Computed values

HfAg2Tl2Te4 [P42/mcm, #132] by r2SCAN+rVV10 (remark: with spin-orbit coupling) → signed distance to the hull of all other phases (positive above) 51 meV atom⁻¹